Formula & System & Method & Remark & Result \\
\hline
As2Se3 in the amorphous state & one CO molecule & r²SCAN+rVV10 & not checked against measurements; a learned potential made the glass & E(host + gas) − E(host) − E(free gas) at the most stable site (median of 5 cells) -0.16 eV; dissolution energy at the most favorable site including zero-point energy (referenced to the free gas, negative for binding, median across 5 cells) -0.13 eV \\
Al3O3N in the amorphous state & one N2 molecule & r²SCAN+rVV10 & not checked against measurements; a learned potential made the glass; for the intact gas, which may also react with the glass & E(host + gas) − E(host) − E(free gas) at the most stable site (median of 5 cells) 1.76 eV; dissolution energy at the most favorable site including zero-point energy (referenced to the free gas, negative for binding, median across 5 cells) 1.82 eV \\
MgSiO3 in the amorphous state & one Ar atom & PBE0-D3(BJ) on r²SCAN+rVV10 geometries & not checked against measurements; a learned potential made the glass & E(host + gas) − E(host) − E(free gas) at the most stable site (median of 5 cells) 0.31 eV \\
TiSi2O6 in the amorphous state & one Ne atom & r²SCAN+rVV10 & not checked against measurements; a learned potential made the glass; in some cells counted from a lower form of the glass & E(host + gas) − E(host) − E(free gas) at the most stable site (median of 5 cells) -0.15 eV; dissolution energy at the most favorable site including zero-point energy (referenced to the free gas, negative for binding, median across 5 cells) -0.15 eV \\
amorphous LaAlO3 & one Ar atom & PBE0-D3(BJ) on r²SCAN+rVV10 geometries & not checked against measurements; a learned potential made the glass; in some cells counted from a lower form of the glass, or a structure isn't fully relaxed & E(host + gas) − E(host) − E(free gas) at the most stable site (median of 5 cells) 0.80 eV \\